With HSE06, we obtain for monoclinic Sn2 Sr1 Zn2 (P2₁/m) an atomic volume of 24.7 A^3/atom.